First-principles data

formula  space group  theory  magnetic moment [Bohr magnetons per atom]
VP2O7  I212121  r²SCAN+U  0.00